With RPBE, we obtain for Al3GaN6Sc2 (C2/m) (remark: doubtful: it includes the strain energy of another functional's geometry) a mixing energy relative to ScAlN2 and GaAlN2 in the R-3m structure of 1.271 meV atom⁻¹.